Calculated properties

- TiVGe [P4/nmm, no. 129]: MVS DOS within ~0.2 eV of E_F 0.535 states/eV per atom
- WRh [Pmma, no. 51], (100) surface, 6.6 Å thick film: rev-vdW-DF2 DOS within ~0.2 eV of E_F 0.981 states/eV per atom
- CoCu5Al [R3m, no. 160], (11-20) surface, 6.4 Å thick film: r2SCAN DOS within ~0.2 eV of E_F 0.382 states/eV per atom, spin polarisation near the Fermi level -17.53 %, largest local spin magnetic moment μ_spin 2.091 Bohr magnetons
- ZrTiZnGa [I-4m2, no. 119], (100) surface, 4.1 Å thick film: r2SCAN+D3(BJ)-ATM DOS within ~0.2 eV of E_F 1.853 states/eV per atom
- MnFe3 [P4/mmm, no. 123]: LDA DOS within ~0.2 eV of E_F 1.175 states/eV per atom, mean magnitude of the group velocity on the Fermi surface 2.321 10⁵ m/s, spin polarisation near the Fermi level 40.10 %, largest local spin magnetic moment μ_spin 2.204 Bohr magnetons
- Ca2Pt2In [C2/c, no. 15], (100) surface, 14.5 Å thick film: PBEsol DOS within ~0.2 eV of E_F 0.478 states/eV per atom
- SrMg4Ag2 [P42/mnm, no. 136], (001) surface, 9.1 Å thick film: vdW-DF-C09 DOS within ~0.2 eV of E_F 0.320 states/eV per atom
- Pt5Al [Cmmm], (010) surface, 5.8 Å film: r2SCAN DOS within ~0.2 eV of E_F 0.753 states/eV per atom
- AuAg4 [I4/mmm, no. 139], (110) surface, 6.1 Å thick film: LDA (remark: doubtful) DOS within ~0.2 eV of E_F 0.335 states/eV per atom
- LaAu2GaSn [P4/nmm, no. 129]: MS1 DOS within ~0.2 eV of E_F 0.359 states/eV per atom
- Ta5W [P4/mmm], (110) surface, 9.2 Å film: PBEsol (remark: doubtful) DOS within ~0.2 eV of E_F 1.010 states/eV per atom
- Hf4Mn [I4/m, no. 87], (110) surface, 10.9 Å thick film: r2SCAN DOS within ~0.2 eV of E_F 1.150 states/eV per atom
- CoGe2 [I4/mcm], (101) surface, 7.5 Å film: HSEsol DOS within ~0.2 eV of E_F 0.412 states/eV per atom
- CaCu2Ge [P63/mmc, no. 194], (10-10) surface, 10.7 Å thick film: r2SCAN (remark: doubtful) DOS within ~0.2 eV of E_F 0.451 states/eV per atom
- V4WIr5 [P4/mmm, no. 123], (110) surface, 5.8 Å thick film: HISS DOS within ~0.2 eV of E_F 0.745 states/eV per atom
- BaRh2Sb [R-3m, no. 166], (10-10) surface, 6.5 Å thick film: HSE06 (remark: doubtful) DOS within ~0.2 eV of E_F 0.577 states/eV per atom